Q: What does PBEsol give for AgCaSrP (#216)?
A: The E_form is -0.65 eV atom⁻¹.

Task: estimate the r2SCAN+D3(BJ)-ATM result for Rb6OTe2 (Fm-3m).
Answer: E_form -1.22 eV atom⁻¹

Q: What does r2SCAN give for Zr2O (#164)?
A: The E_form is -1.92 eV atom⁻¹.

Q: What does PET-OMAD-S (machine-learned potential) give for ordered Sr0.5Ca0.5CuGa (#164)?
A: The E_form is -0.29 eV atom⁻¹.

Task: estimate the r2SCAN result for CaGa2O4 (Fd-3m).
Answer: E_form -2.37 eV atom⁻¹

Q: What does LDA give for pyrite-type MgSe2 (remark: doubtful: it includes the strain energy of another functional's geometry)?
A: The E_form is -0.85 eV atom⁻¹.

Task: estimate the LDA result for ordered PbS0.6Se0.4 (#166).
Answer: E_form -0.60 eV atom⁻¹

Task: estimate the PBEsol result for SrSbBiO6 (#149).
Answer: E_form -1.74 eV atom⁻¹

Q: What does HSE06 give for ordered Sr2.5Ca0.5SnO (#139)?
A: The E_form is -1.57 eV atom⁻¹.

Q: What does PBEsol give for SnAg2MgTe4 (#121)?
A: The E_form is -0.26 eV atom⁻¹.

Q: What does HSE06 give for AlZn3 (#139)?
A: The E_form is 0.04 eV atom⁻¹.

Q: What does PBEsol give for ordered Cd0.75Hg0.25Se (#160)?
A: The E_form is -0.48 eV atom⁻¹.

Task: estimate the r2SCAN result for TaNi6Sb (#65).
Answer: E_form -0.18 eV atom⁻¹

Q: What does optB86b-vdW give for Ga2CuPSe2 (#119) (remark: doubtful: it includes the strain energy of another functional's geometry)?
A: The E_form is -0.43 eV atom⁻¹.

Q: What does LDA give for La3As2O (Immm) (remark: doubtful: it includes the strain energy of another functional's geometry)?
A: The E_form is -1.93 eV atom⁻¹.

Q: What does PET-OMat-S (machine-learned potential) give for CrMoPt8 (P4/m)?
A: The E_form is -0.23 eV atom⁻¹.